First-principles data

Within optB88-vdW//rev-vdW-DF2, the reaction 2 Zn(C2H5)2(g) + MoO2F2(g) → Mo(s) + 2 Zn(C2H5)F(g) + C2H4(g) + 2 CO(g) + 3 H2(g) (remark: this method missed its lab check, putting depositions too far uphill) is found to have an electronic reaction energy of 4.32 eV, a reaction free energy with each gas at 1 bar (200 °C) of 0.48 eV, a reaction free energy with each gas at 1 bar (300 °C) of -0.18 eV and a reaction free energy with each gas at 1 bar (400 °C) of -0.84 eV.
the reaction Ru(acac)2(CO)2(g) + 19/2 O2(g) → Ru(s) + 6 CO2(g) + 6 CO(g) + 7 H2O(g) (acac: acetylacetonate) was studied in rev-vdW-DF2 (remark: this method missed its lab check, putting depositions too far uphill), where its electronic reaction energy equals -32.08 eV, its reaction free energy with each gas at 1 bar (200 °C) equals -38.33 eV, its reaction free energy with each gas at 1 bar (300 °C) equals -39.57 eV and its reaction free energy with each gas at 1 bar (400 °C) equals -40.80 eV.
Within rev-vdW-DF2, the reaction Ir(Me-amd)(CO)2(g) + 1/2 H2O2(g) → Ir(s) + CH3NC(CH3)NCH2(g) + 2 CO(g) + H2O(g) (Me-amd: N,N'-dimethylacetamidinate) (remark: this method missed its lab check, putting depositions too far uphill) is found to have an electronic reaction energy of 0.83 eV, a reaction free energy with each gas at 1 bar (200 °C) of -1.05 eV, a reaction free energy with each gas at 1 bar (300 °C) of -1.40 eV and a reaction free energy with each gas at 1 bar (400 °C) of -1.74 eV.
Within rev-vdW-DF2, the reaction Rh(hfac)(CO)2(g) + 11/2 H2(g) → Rh(s) + CF3CHO(g) + 3 CO(g) + 2 CH4(g) + 3 HF(g) (hfac: hexafluoroacetylacetonate) (remark: this method missed its lab check, putting depositions too far uphill) is found to have an electronic reaction energy of -1.04 eV, a reaction free energy with each gas at 1 bar (200 °C) of -2.96 eV, a reaction free energy with each gas at 1 bar (300 °C) of -3.47 eV and a reaction free energy with each gas at 1 bar (400 °C) of -3.96 eV.